Computed values

r2SCAN molecular dynamics predicts that the recoil ejection of F from the surface of monoclinic-phase ZrO2 (-111), bare prior to replacing O with 2 F (0.8 per square nanometre) (outward normal impulse on the fluorine atom, bound to the surface via 2 zirconium neighbors and recessed 0.18 Å from the highest atom, recoil energy 8.194 eV, one trajectory in a 1.33 nm² cell at 0 K) (remark: the fragment may still share charge with the slab where its flight was stopped) has a potential energy gain after 55.68 fs of 5.79 eV. r2SCAN molecular dynamics gives the recoil ejection of Ti from the surface of O/TiN(100) at a coverage of 8.4 atoms/nm² on the initially bare surface (single MD trajectory, 19.31 eV outward normal recoil of Ti (1 Ti-N, 4 Ti-O surface bonds, depth 0.25 Å below the top atom), cell area 0.71 nm², 0 K) a potential energy gain after 62.88 fs of 14.17 eV, a potential energy gain after 79.63 fs of 14.99 eV, a potential energy gain after 96.47 fs of 15.32 eV and a potential energy gain after 116.12 fs of 15.33 eV. r2SCAN molecular dynamics gives one impact of a neutral 50 eV Ar atom on hydroxylated m-HfO2(-111) (terminal OH 2.3 nm⁻², bridging OH 2.3 nm⁻²) (incident along the normal, aimed at a point 0.1 Å from the highest Hf atom, on a line that passes 1.78 Å from O 0.7 Å below the top and 0.10 Å from Hf 1.7 Å below the top, slab at 0 K, depths below the host's highest atom, negative above it) (remark: the pseudopotentials make the closest collision's repulsion too high; the total energy wasn't well conserved; one trajectory, not a mean) a potential energy gain after 0.8 fs of -0.03 eV, a potential energy gain after 5 fs of -0.04 eV, a potential energy gain after 9.2 fs of 0.11 eV, a potential energy gain after 13.4 fs of 1.20 eV, a potential energy gain after 17.6 fs of 8.82 eV and a potential energy gain after 23.1 fs of 40.70 eV. r2SCAN molecular dynamics predicts that the recoil ejection of Al from the surface of clean (100) surface of aluminum (θ = 0° kick along the outward normal to Al, 12.36 eV, anchored by 12 Al-Al bonds, 2.03 Å below the highest atom, 1.27 nm² cell, 0 K, single trajectory) has a potential energy gain after 5.79 fs of 0.76 eV, a potential energy gain after 11.97 fs of 3.00 eV, a potential energy gain after 17.89 fs of 4.61 eV, a potential energy gain after 26.33 fs of 3.43 eV, a potential energy gain after 35.3 fs of 2.26 eV and a potential energy gain after 42.75 fs of 3.07 eV.